Calculated properties

| compound | symmetry | functional | remark | magnetic moment [Bohr magnetons per atom] |
|---|---|---|---|---|
| monoclinic IrPt2TeSe5 | Cm | DFT-r2SCAN | - | 0.00 |
| Ruddlesden–Popper V2Sr3O7 | I4/mmm | r2SCAN+U | the magnetic order is undecided | 0.00 |